Simulation summary

La2Rh4ZnGe3 (space group #115), neutral Rh-on-Ge antisite defect (Rh_Ge) (5-fold site), pure-element reservoirs, 30-atom supercell by HSE06 (remark: doubtful: it includes the strain energy of another functional's geometry) -> defect formation enthalpy ΔHf 2.09 eV
La2Ga2Sn (space group #127), neutral La-on-Ga antisite defect (La_Ga), pure-element reservoirs, 30-atom supercell by r2SCAN+SOC (remark: doubtful: it includes the strain energy of another functional's geometry) -> defect formation enthalpy ΔHf 2.20 eV
Ba2HgAsSb (space group #2), neutral Ba-site vacancy (V_Ba) (3-fold site), pure-element reservoirs, 30-atom supercell by SevenNet-0 (machine-learned potential) -> defect formation enthalpy ΔHf 3.38 eV
rutile-type ZrO2 (space group P42/mnm), neutral O interstitial, 24-atom cell, Zr-rich by PBEsol -> defect formation enthalpy ΔHf 6.25 eV
GeSiC (space group #164), neutral Si-on-Ge antisite defect (Si_Ge), pure-element reservoirs, 24-atom supercell by vdW-DF-cx (remark: doubtful: it includes the strain energy of another functional's geometry) -> defect formation enthalpy ΔHf -0.58 eV
BaLaZnNbO6 (space group #1), neutral O-site vacancy (V_O) (site 1 of 6), pure-element reservoirs, 40-atom supercell by HSE06 -> defect formation enthalpy ΔHf 5.28 eV
TiTaRu6 (space group P4/mmm), neutral Ru vacancy (next to 8 Ru, 2 Ta and 2 Ti), 32-atom cell, from the pure elements by SG4 (remark: doubtful: it includes the strain energy of another functional's geometry) -> defect formation enthalpy ΔHf 2.39 eV
Sr2ScNbO6 (space group #12), neutral Sr-site vacancy (V_Sr), pure-element reservoirs, 30-atom supercell by PBEsol -> defect formation enthalpy ΔHf 8.99 eV
MgCd2Zn5O8 (space group #6), neutral Zn-site vacancy (V_Zn) (site 3 of 5), pure-element reservoirs, 32-atom supercell by PBEsol (remark: doubtful) -> defect formation enthalpy ΔHf 5.84 eV
SrCaAuSi3 (space group #69), neutral Sr-on-Ca antisite defect (Sr_Ca), pure-element reservoirs, 24-atom supercell by PBEsol -> defect formation enthalpy ΔHf 0.02 eV
Pb4Sn2Se5Te (space group #156), neutral Se-site vacancy (V_Se) (site 5 of 5), pure-element reservoirs, 36-atom supercell by MACE-MPA-0 (machine-learned potential) -> defect formation enthalpy ΔHf 1.82 eV
Sc4Ag2InAl (space group #166), neutral In-on-Ag antisite defect (In_Ag), pure-element reservoirs, 32-atom supercell by PBEsol -> defect formation enthalpy ΔHf -0.30 eV
Ti4TaNb3C8 (space group #12), neutral Nb-on-Ti antisite defect (Nb_Ti) (site 2 of 2), pure-element reservoirs, 48-atom supercell by HSE06 (remark: doubtful: it includes the strain energy of another functional's geometry) -> defect formation enthalpy ΔHf 0.68 eV
Mg5Zn (space group #123), neutral O at an interstitial site (O_i), in the zinc-rich limit, using a cell of 54 atoms by LDA (remark: doubtful: it includes the strain energy of another functional's geometry) -> defect formation enthalpy ΔHf -4.16 eV
Au2Cu2Sn3Bi (space group #156), neutral Sn-on-Au antisite defect (Sn_Au) (next to 3 Bi, 2 Cu and 3 Sn), pure-element reservoirs, 32-atom supercell by AM05 (remark: doubtful: it includes the strain energy of another functional's geometry) -> defect formation enthalpy ΔHf 0.61 eV
TaNb2VN4 (space group #156), neutral vanadium-site vacancy (v_V), pure-element reservoirs, 32-atom supercell by SOGGA (remark: doubtful: it includes the strain energy of another functional's geometry) -> defect formation enthalpy ΔHf 4.47 eV